Computed values

SrCu3 in No. 166 by HSE06 hybrid DFT => enthalpy of formation -0.06 eV atom⁻¹
MgPt2Al in No. 123 by MS0 => enthalpy of formation -1.07 eV atom⁻¹
Mg2Sc2Pd3Pt9 in No. 42 by DFT (PBEsol) => enthalpy of formation -0.78 eV atom⁻¹
LaCuS3 in No. 167 by MACE-MPA-0 (machine-learned potential) => enthalpy of formation -1.05 eV atom⁻¹
YHfNi2 in P4/mmm by RPA@r2SCAN => enthalpy of formation -0.38 eV atom⁻¹
ScRh2NiB in No. 123 by r2SCAN meta-GGA => enthalpy of formation -0.74 eV atom⁻¹
Pd5Pt in No. 189 by PET-OMat-S (machine-learned potential) => enthalpy of formation 0.01 eV atom⁻¹
TiCo3Ni2 in No. 38 by DFT (PBEsol) => enthalpy of formation -0.09 eV atom⁻¹
ordered Sn0.5Si0.5P in No. 122 by DFT (PBEsol) => enthalpy of formation 0.01 eV atom⁻¹
Ti2Ir3Ru3 in No. 164 by SCAN (remark: doubtful: it includes the strain energy of another functional's geometry) => enthalpy of formation -0.54 eV atom⁻¹
FeNi5 in No. 123 by DFT (PBEsol) => enthalpy of formation -0.02 eV atom⁻¹
Cu4Sn in No. 166 by RPA@r2SCAN (remark: doubtful: it includes the strain energy of another functional's geometry) => enthalpy of formation 0.25 eV atom⁻¹
Ni6IrCo in No. 123 by RPA@PBEsol (remark: doubtful: it includes the strain energy of another functional's geometry) => enthalpy of formation 0.02 eV atom⁻¹
Ru5Co2Ni in No. 166 by DFT (PBEsol) => enthalpy of formation 0.38 eV atom⁻¹
Mg2Zn5S5Se2 in No. 8 by r2SCAN meta-GGA => enthalpy of formation -1.12 eV atom⁻¹
cadmium chloride, sheet by r2SCAN meta-GGA => enthalpy of formation -1.33 eV atom⁻¹